Simulation summary

According to revPBE+D3, monoclinic ordered Sn0.5Ge0.5O2 (No. 14) ((001) plane strained biaxially by +1%) has a mean electron effective mass of 0.16 m_e. At the DFT (LDA) level, monoclinic NaMg4LaBi4 (No. 10) shows a mean electron effective mass of 0.16 m_e.